DFT results

[PBEsol] tetragonal ordered HfFeIrAl0.5Ga0.5 (P-4m2), SL with (m, n) = (1, 1): volume = 14 Å³ per atom
[PBEsol] NbMoAs2 (C2), 3 + 3 superlattice: volume = 16 Å³ per atom
[r²SCAN] YGa2Sb (P4/mmm): volume = 22 Å³ per atom
[PET-OMat-S (machine-learned potential)] LaCoIn2Bi (P4/mmm): volume = 26 Å³ per atom
[HSE12s] tetragonal Ni2Al (I4/mcm): volume = 12 Å³ per atom
[PBEsol] TaFe2Ni2Zn (P-4m2), 2 + 2 superlattice: volume = 12 Å³ per atom
[SevenNet-l3i5 (machine-learned potential)] orthorhombic CsAg2I2Br (Cmcm): volume = 43 Å³ per atom
[PET-OMat-S (machine-learned potential)] hexagonal ZrMoMgC (P6_3mc): volume = 16 Å³ per atom
[SevenNet-0 (machine-learned potential)] tetragonal Au3InBi2 (I4/mmm): volume = 26 Å³ per atom
[HSE06+D3] Ga2AlInSe2S2 (P3m1), 2 + 2 superlattice: volume = 25 Å³ per atom
[optPBE-vdW] triclinic ordered CoVSe1.5S1.5 (P-1), SL with (m, n) = (2, 2): volume = 17 Å³ per atom
[PBEsol] monoclinic FeCoNiPt (Pm), SL with (m, n) = (2, 2): volume = 12 Å³ per atom